Task: estimate the r2SCAN result for BaAl2Ge2 in I4/mmm.
Answer: 400–700 nm absorption cross section per volume of a sphere in water in the small-particle limit 4.9 μm²/μm³ and 700–1350 nm absorption cross section per volume of a sphere in water in the small-particle limit 2.4 μm²/μm³

Task: estimate the r2SCAN result for CoRhSi in P4/nmm.
Answer: 400–700 nm absorption cross section per volume of a sphere in water in the small-particle limit 12 μm²/μm³ and 700–1350 nm absorption cross section per volume of a sphere in water in the small-particle limit 5.2 μm²/μm³

Q: What does r2SCAN give for Ta2V3Si in P6_3/mmc?
A: The 400–700 nm absorption cross section per volume of a sphere in water in the small-particle limit is 12 μm²/μm³ and the 700–1350 nm absorption cross section per volume of a sphere in water in the small-particle limit is 3.8 μm²/μm³.

Q: What does r2SCAN give for Ru3Rh5 in Pmm2?
A: The 400–700 nm absorption cross section per volume of a sphere in water in the small-particle limit is 6.0 μm²/μm³ and the 700–1350 nm absorption cross section per volume of a sphere in water in the small-particle limit is 2.0 μm²/μm³.

Task: estimate the r2SCAN result for LaPt2Zn in Pmmn.
Answer: 400–700 nm absorption cross section per volume of a sphere in water in the small-particle limit 16 μm²/μm³ and 700–1350 nm absorption cross section per volume of a sphere in water in the small-particle limit 4.4 μm²/μm³

Q: What does r2SCAN give for La4Ga3 in R-3m?
A: The 400–700 nm absorption cross section per volume of a sphere in water in the small-particle limit is 16 μm²/μm³ and the 700–1350 nm absorption cross section per volume of a sphere in water in the small-particle limit is 4.7 μm²/μm³.

Task: estimate the r2SCAN result for Sr2AgIn5 in Cmcm.
Answer: 400–700 nm absorption cross section per volume of a sphere in water in the small-particle limit 14 μm²/μm³ and 700–1350 nm absorption cross section per volume of a sphere in water in the small-particle limit 4.2 μm²/μm³

Task: estimate the r2SCAN result for YRh2Si4 in Pnma.
Answer: 400–700 nm absorption cross section per volume of a sphere in water in the small-particle limit 10 μm²/μm³ and 700–1350 nm absorption cross section per volume of a sphere in water in the small-particle limit 6.0 μm²/μm³

Q: What does r2SCAN give for ScRh2Sb in Fm-3m?
A: The 400–700 nm absorption cross section per volume of a sphere in water in the small-particle limit is 10 μm²/μm³ and the 700–1350 nm absorption cross section per volume of a sphere in water in the small-particle limit is 6.9 μm²/μm³.

Q: What does r2SCAN give for W4Rh5Cu in Pmmm?
A: The 400–700 nm absorption cross section per volume of a sphere in water in the small-particle limit is 8.9 μm²/μm³ and the 700–1350 nm absorption cross section per volume of a sphere in water in the small-particle limit is 3.3 μm²/μm³.

Task: estimate the r2SCAN result for Y3ZnAl3Ge2 in P-62m.
Answer: 400–700 nm absorption cross section per volume of a sphere in water in the small-particle limit 11 μm²/μm³ and 700–1350 nm absorption cross section per volume of a sphere in water in the small-particle limit 3.0 μm²/μm³

Q: What does r2SCAN give for DyPd2Sn in Fm-3m?
A: The 400–700 nm absorption cross section per volume of a sphere in water in the small-particle limit is 24 μm²/μm³ and the 700–1350 nm absorption cross section per volume of a sphere in water in the small-particle limit is 5.9 μm²/μm³.

Task: estimate the r2SCAN result for ScZrCSe in P-3m1.
Answer: 400–700 nm absorption cross section per volume of a sphere in water in the small-particle limit 14 μm²/μm³ and 700–1350 nm absorption cross section per volume of a sphere in water in the small-particle limit 8.8 μm²/μm³

Q: What does r2SCAN give for Zr6BiSb in Pm-3?
A: The 400–700 nm absorption cross section per volume of a sphere in water in the small-particle limit is 17 μm²/μm³ and the 700–1350 nm absorption cross section per volume of a sphere in water in the small-particle limit is 5.6 μm²/μm³.

Q: What does r2SCAN give for SrRh6Sn6 in Immm?
A: The 400–700 nm absorption cross section per volume of a sphere in water in the small-particle limit is 16 μm²/μm³ and the 700–1350 nm absorption cross section per volume of a sphere in water in the small-particle limit is 3.5 μm²/μm³.

Q: What does r2SCAN give for Ti3Ni in Pm-3n?
A: The 400–700 nm absorption cross section per volume of a sphere in water in the small-particle limit is 16 μm²/μm³ and the 700–1350 nm absorption cross section per volume of a sphere in water in the small-particle limit is 3.4 μm²/μm³.

Q: What does r2SCAN give for LaPtGe3 in I4mm?
A: The 400–700 nm absorption cross section per volume of a sphere in water in the small-particle limit is 11 μm²/μm³ and the 700–1350 nm absorption cross section per volume of a sphere in water in the small-particle limit is 4.1 μm²/μm³.

Q: What does r2SCAN give for Y2AuGa in P4/mmm?
A: The 400–700 nm absorption cross section per volume of a sphere in water in the small-particle limit is 19 μm²/μm³ and the 700–1350 nm absorption cross section per volume of a sphere in water in the small-particle limit is 5.0 μm²/μm³.

Task: estimate the r2SCAN result for ScAgZn11 in C2/m.
Answer: 400–700 nm absorption cross section per volume of a sphere in water in the small-particle limit 10 μm²/μm³ and 700–1350 nm absorption cross section per volume of a sphere in water in the small-particle limit 4.0 μm²/μm³

Task: estimate the r2SCAN result for Ta5GaSi2 in I4/mcm.
Answer: 400–700 nm absorption cross section per volume of a sphere in water in the small-particle limit 13 μm²/μm³ and 700–1350 nm absorption cross section per volume of a sphere in water in the small-particle limit 4.7 μm²/μm³

Q: What does r2SCAN give for PdPtAu4 in Amm2?
A: The 400–700 nm absorption cross section per volume of a sphere in water in the small-particle limit is 21 μm²/μm³ and the 700–1350 nm absorption cross section per volume of a sphere in water in the small-particle limit is 4.9 μm²/μm³.

Q: What does r2SCAN give for Ba3Ga5 in P6_3/mmc?
A: The 400–700 nm absorption cross section per volume of a sphere in water in the small-particle limit is 13 μm²/μm³ and the 700–1350 nm absorption cross section per volume of a sphere in water in the small-particle limit is 5.2 μm²/μm³.

Q: What does r2SCAN give for La2AgAuSi2 in P-6m2?
A: The 400–700 nm absorption cross section per volume of a sphere in water in the small-particle limit is 17 μm²/μm³ and the 700–1350 nm absorption cross section per volume of a sphere in water in the small-particle limit is 5.4 μm²/μm³.

Task: estimate the r2SCAN result for CsCl-type GdCd in Pm-3m.
Answer: 400–700 nm absorption cross section per volume of a sphere in water in the small-particle limit 22 μm²/μm³ and 700–1350 nm absorption cross section per volume of a sphere in water in the small-particle limit 6.7 μm²/μm³